Computed values

At the PBEsol on HSE06 geometries level, Ba on Hf's site next to interstitial F in monoclinic HfO2 in P21/c (charge 0, spin 1/2, about C1 symmetry, nucleus: O with 2 Hf at 2.08 to 2.23 Å, 1 O at 2.33 Å and 1 Ba at 2.43 Å, with the most spin) (remark: a lower, rearranged state exists) shows an a_iso(¹⁷O) of -27.9 MHz, a uniaxial hyperfine constant b of the oxygen-17 nucleus (A∥ = a + 2b) of -79.5 MHz, a ¹⁷O quadrupole coupling constant of -8.10 MHz and a spin-up minus spin-down electron count in the atom's Voronoi cell of 0.521 electrons. At the rev-vdW-DF2 level, the band of the O-H stretch of weakly hydrogen-bonded OH bonded to Si (the higher in wavenumber of 2 such; 2 modes per cell) at the reacting site before the step O-H* + SiMe2(NMe2)2 → O-SiMe2(NMe2)* + HNMe2 on Q³ α-cristobalite SiO2(101) surface (4.9 SiOH nm⁻²) (1.6 nm² cell) shows an average interatomic distance in the bonds that stretch of 0.976 Å. At the rev-vdW-DF2 level, the band of the bend of CH bonded to two C and Cu (mixed with the bend of CH bonded to two C and Ru; the 6th highest in wavenumber of 8 such; one mode per cell) at the reacting site after the step RuCp2 → Ru(C5H5)* + C5H5* on bare Cu(111) (0.9 nm² cell) (remark: not checked against measurements; the product may have lower forms) shows an infrared intensity I_⊥ (per cell, field perpendicular to the surface plane) of 0.9 km/mol. According to RPBE on rescaled r2SCAN geometries, the F-F pair (F off-centre on a vacant Ru site) in Ru in P63/mmc (96-site supercell) (remark: the same calculation in r2SCAN missed its lab check on indium's pairs in Cu and Ag; may include binding to the vacancy beside F; the two sharing one site, which wasn't tried, may be lower) has a binding energy of the lowest-energy configuration found (positive = attractive) of 1.464 eV. At the DFT-HSE06 level, a defect pair of a P atom occupying a Si lattice site and an interstitial O atom in β-silicon nitride in P63/m (net spin 1 μB at charge -2 and 0 μB at charge -3, in a metastable form at charge -2) (remark: it has rearranged away from the named sites; one charge is never the lowest (negative U); such values missed their lab check) shows a PL band width W(0 K) for electron capture by the -2 state of 0.73 eV and a spectral width of the emission at T = 0 K (h⁺ capture, initial q = -3) of 0.58 eV. At the ωB97X-D3(BJ) level, the transition state for the gas-phase ligand-exchange reaction SiF4 + GeH4 → SiHF3 + GeH3F (singlet path) shows a length of the forming Ge–F bond of 2.06 Å and a Mayer bond order (MBO) of the Ge–F bond being formed of 0.34. At the DFT-HSE06 level, a defect pair of a N atom occupying an O lattice site and a N atom occupying an O lattice site in cassiterite (tin dioxide) (charge +1, spin 1/2, about C1 symmetry, nucleus: N with 1 N at 1.42 Å and 3 Sn at 2.14 to 2.23 Å, part of the defect, 1.42 Å from the atom with the most spin) (remark: this charge is never the stable one) shows a smallest-magnitude principal value of the ¹⁴N hyperfine tensor of -7.93 MHz, an intermediate-magnitude principal value of the ¹⁴N hyperfine tensor of -8.67 MHz, a largest-magnitude principal component of the nitrogen-14 hyperfine interaction of 20.7 MHz and a part of the ¹⁴N hyperfine constant a_iso due to core-electron spin polarization of -8.58 MHz. According to PBEsol ΔSCF on r2SCAN geometries, a defect pair of a substitutional Be atom and a substitutional S atom in cubic diamond (carbon) (charge 0, atom: C with 3 C at 1.51 to 1.52 Å and 1 Be at 1.61 Å, 1.6 Å from the defect) (remark: such values missed their lab check; one k-point can split like atoms by about 0.3 eV) has a C 1s BE shift vs. pristine crystal of -2.13 eV. At the DFT-HSE06 level, a defect pair of a La atom occupying an Al lattice site and an O vacancy defect in α-alumina (net spin 1 μB at charge -1 and 0 μB at charge -2) (remark: the spin is unsure; such barriers missed their lab check, and real ones can be far lower) shows a classical electron capture barrier at charge -1 from the configuration coordinate diagram of 0.19 eV and a nonradiative electron capture barrier in the Marcus approximation, charge state -1 before capture of 0.19 eV. At the B3LYP-D4/C-PCM with no outer waters level, aqueous [Zr(C6H5O)(OH)(H2O)6]²⁺ (dodecahedral, singlet, ligand bound by 1 phenolic O; ligand, in any protonation state: phenolate) shows a distance from the most positive H to its bonded O atom of 0.971 Å, a vibrational zero-point energy of 673.1 kJ/mol and a coordination number of Zr of 8. According to RPBE//rev-vdW-DF2, the reaction C2H6* → C2H5* + H* on Al/Cu-terminated η2-CuAl(001) (axes b < c < a) has a transition-state energy referenced to the vapor-phase reactant of 1.68 eV. According to harmonic transition-state theory on RPBE//rev-vdW-DF2, the reaction BH2OC(CH3)(CHC(CH3)(O))* → BHOC(CH3)(CHC(CH3)(O))* + H* on Rh(211) (remark: a lower, chelated state may have been missed) has a 200 °C forward rate constant, log10(k/s⁻¹) of 10.7, a 300 °C forward rate constant, log10(k/s⁻¹) of 11.1 and a 400 °C forward rate constant, log10(k/s⁻¹) of 11.4. According to HSE06//r2SCAN+rVV10, H-passivated 4H-SiC(000-1), one H per surface C, after H→I exchange of 3.1 atoms per nm² (0.98 nm² cell) (remark: on the hexagonally stacked one of this polytype's two terraces; r2SCAN+rVV10 missed its lab check on level shifts) has a VBM of the upper half of the slab vs. vacuum of -5.53 eV and a LUMO level of the upper half of the slab relative to vacuum of -2.18 eV. At the r2SCAN-D4//ωB97X-D3(BJ) level, the gas-phase dissociative ionization e⁻ + Nb(SiMe3)F4 → NbF4 + SiMe3⁺ + 2 e⁻ (remark: not checked against measurements) shows a thermodynamic energy threshold E_thr at 0 K of 8.30 eV. At the DFT-HSE06 level, a defect pair of a F atom occupying an O lattice site and a Sc atom occupying a Mg lattice site in magnesium oxide (charge +1, spin 1/2, about C2v symmetry, nucleus: Mg with 6 O at 2.10 to 2.13 Å, 2.97 Å from the atom with the most spin, mean of 2 alike) (remark: the isotropic part lacks core polarization) shows an isotropic HFCC of magnesium-25 of 0.58 MHz and an anisotropic ²⁵Mg hyperfine coupling constant b (A∥ = a + 2b) of -0.21 MHz. According to DFT-r2SCAN, H_i in a-In-Si-O (In:Si = 5:1) (charge -1, with H bonded to In at 1.73 Å, In at 2.06 Å, and 2.44 Å from the nearest O) (remark: a learned potential made the glass; this method's wavenumbers just missed their lab check) has a highest harmonic vibrational frequency of H of 1856 cm⁻¹ and a net atomic charge of H from Bader analysis of -0.41 e. At the rev-vdW-DF2 level, the band of the rock of CH3 bonded to N (the 2nd highest in wavenumber of 3 such; 3 modes per cell) at the reacting site after the step O-H* + Hf(NMe2)4 → O-Hf(NMe2)3* + HNMe2 on Si0.5Ge0.5(100), dimers OH-terminated on Si and H-terminated on Ge, alternating sides along the row (1.2 nm² cell) (remark: not checked against measurements; one random arrangement of the alloy; the product may have lower forms) shows an infrared intensity I_⊥ (per cell, field perpendicular to the surface plane) of 4.6 km/mol. According to DFT-r2SCAN, an In atom (bonded to 5 O; 3.65 Å from the defect) at interstitial H (charge +1; as a hydroxyl; nearest metals In at 2.8 Å, Zn at 2.8 Å, In at 2.9 Å, Ga at 3.4 Å and In at 3.7 Å) in amorphous In-Ga-Zn oxide (In:Ga:Zn = 10:1:1) (remark: such values missed their lab check, which had only other elements; a learned potential made the glass; includes a lasting rearrangement of the glass) has a ¹¹⁵In quadrupole coupling C_Q (eQV_zz/h) of -154 MHz and a quadrupolar asymmetry of 0.75. According to DFT-HSE06, a Cr atom occupying a Si lattice site in sinoite (disilicon dinitride oxide) (charge 0, spin 1, about C1 symmetry, nucleus: Si with 1 O at 1.62 Å and 3 N at 1.71 to 1.73 Å, 2.98 Å from the atom with the most spin, mean of 3 alike) (remark: the isotropic part lacks core polarization) has an isotropic HFCC of ²⁹Si of -9.89 MHz and a silicon-29 dipolar hyperfine coupling constant (A∥ − A_iso)/2 of -0.99 MHz. At the PBE0-D3(BJ)//ωB97X-D3(BJ) level, gaseous NiOCl2 shows an energy of the triplet relative to the quintet of 19.8 kJ/mol. At the DFT-r2SCAN level, an O atom (bonded to 1 Ga and 3 Zn; 3.50 Å from the defect) at interstitial H (charge -1; as a hydroxyl; nearest metals Zn at 2.2 Å, In at 2.4 Å, In at 2.6 Å, Zn at 2.7 Å and Zn at 2.8 Å) in amorphous In-Ga-Zn oxide (In:Ga:Zn = 2:1:3) (remark: such values missed their lab check; a learned potential made the glass; it may ionize in a larger cell; metals trap two of the electrons, and in HSE06 such forms are almost never as stable as charge +1) shows a ¹⁷O quadrupolar coupling constant C_Q of 2.15 MHz and a quadrupolar asymmetry of 0.76. At the rev-vdW-DF2//r2SCAN+rVV10 level, the etch step (*Si)2(*SiI)SiI + Cl2(g) → (*Si)2SiICl + *SiICl (Cl2 breaking the Si-Si dimer bond) on I-Si(100) surface (2×1, 1 I on each dimer atom) (1.18 nm² cell) (remark: not checked against measurements; includes the strain of a crowded layer) shows a ΔE_ads prior to reaction (< 0 when bound) of -0.27 eV, a reaction energy from separated reactants to product of 0.11 eV and a reaction energy at the most favourable site found (product relative to separated reactants) of -0.44 eV. At the DFT-HSE06 level, a Te atom occupying an O lattice site in β-gallium oxide (charge +1, spin 1/2, on the O site with 3 Ga at a mean 1.91 Å, about Cs symmetry, nucleus: Ga with 5 O at 1.90 to 2.14 Å and 1 Te at 2.53 Å, 2.53 Å from the atom with the most spin, mean of 2 alike) (remark: this charge is never the stable one; the isotropic part lacks core polarization) shows an A_iso(⁶⁹Ga) of 22.7 MHz and an anisotropic part (A∥ − a_iso)/2 of the ⁶⁹Ga hyperfine interaction of 4.42 MHz. At the DFT-HSE06 level, a silicon dangling bond (three carbon neighbors) with added chlorine near the interface between SiO2 and the polar faces of 4H-SiC (model 2) (0.8 Å into the 4H-SiC from interface 1, the Si face, (0001), of 4H-SiC against SiO2) (remark: one site in one model) shows an integrated spin density in charge state 0 of 0.00 μ_B, a distance from the Cl atom to its nearest bonded neighbor, Si, in the 0 charge state of 2.018 Å and a Q(Cl) from IAO analysis, charge state 0 of -0.21 e. At the RPBE on rescaled rev-vdW-DF2 geometries level, a layer of atomic O on the Si/Ti-terminated Ti5Si3(0001) surface (4.2 O atoms/nm²) (remark: the same calculation in rev-vdW-DF2 missed its lab check on pure metals) shows a layer adsorption energy per O atom, referenced to H2O(g) minus H2(g), exothermic negative of -1.77 eV. According to DFT-PBEsol, interfacial Ti in coherently matched Rh(111)/Ru(0001) (one solute atom per 0.75 nm², matched at 1:1 surface cells, rotated by 0°, Ru strained by -0.6% and -0.6%) (remark: the same calculation in r2SCAN missed its lab check; an idealized interface, with no sites tried inside the Ru; the conductor would break within itself first) has a Rice-Wang change in work of separation per solute atom, solute on the Rh fracture surface (negative if embrittling) of -0.52 eV. According to r2SCAN on HSE06 geometries, a Cu atom occupying a Hf lattice site in hafnon (hafnium silicate) (charge +1, spin 2, about C1 symmetry, nucleus: O with 1 Si at 1.63 Å, 1 Cu at 1.97 Å and 1 Hf at 2.28 Å, 1.97 Å from the atom with the most spin) (remark: a lower, rearranged state exists; the sign means little, as η is near 1) has a ¹⁷O quadrupole coupling constant of 4.58 MHz. At the HSE06 ΔSCF on r2SCAN geometries level, a Ga atom (with a share of the trapped electrons; neighbours O at 1.89, 1.91 and 1.91 Å; nearest metal In at 2.68 Å; 1.81 Å from the defect) at an O vacancy holding one H (charge -1; as H on metal; the missing O was bonded to 1 In, 2 Ga and 1 Zn; nearest metals Ga at 1.8 Å, In at 1.9 Å, Ga at 2.3 Å, Zn at 2.3 Å and Ga at 3.5 Å) in amorphous In-Ga-Zn oxide (In:Ga:Zn = 3:2:1) (remark: not checked against measurements; a learned potential made the glass; metals trap two of the electrons, and in HSE06 such forms are almost never as stable as charge +1; without the cell's charged background, about 0.2 eV higher per unit of positive charge) shows a Ga 2p BE shift vs. mean Ga BE of the defect-free film of -0.30 eV. According to DFT-r2SCAN, Hf-site Ga near the a-HfO2/a-InGaZnO4 interface (1.7 Å into the amorphous HfO2 from interface 2, at a site bonded to 6 O) (remark: one site in one model; involves a charge at which the stack's own anions bond to each other; the same calculation in HSE06 missed its lab check) has a (+1/-1) charge transition level above the a-InGaZnO4 VBM of 0.92 eV. At the rev-vdW-DF2 level, a 3-layer stack of H-MoTe2 in AbA BcB CaC stacking (sites lettered from the bottom, anions in capitals) (remark: not checked against measurements; sensitive to the choice of valence shells) shows an areal binding energy per interlayer interface of 22.73 meV/Å². According to r2SCAN+rVV10, the band of the skeletal bend at CH bonded to two C and Pt (mixed with the skeletal bend at Pt bonded to eight C; bend of CH bonded to two C and Pt; one mode per cell) at the reacting site after the step Pt(MeCp)Me3 → C9H15Pt* + H* (Pt(MeCp)Me3 dissociates at a C-H bond of the ring's methyl) on bare Ir(111) (1.0 nm² cell) (remark: the product may have lower forms) has a weight of the assigned motion in the band of 24 %. According to DFT-r2SCAN, a defect pair of a N atom occupying an As lattice site and a Zn atom occupying a Ga lattice site in gallium arsenide (charge -1, atom: N with 3 Ga at 2.02 Å and 1 Zn at 2.12 Å, part of the defect) has a QTAIM atomic charge of N in the ground state of -1.37 e.